First-principles data

PBEsol gives HgCd (space group P4/mmm, no. 123) an ω_ln of 3.8 meV, an intrinsic London penetration depth of 31 nm, a clean-limit coherence length of 420 nm, a spread of SC gap Δ(k) over the FS of 51 % and an electron–phonon coupling constant times mean square phonon energy of 31 meV².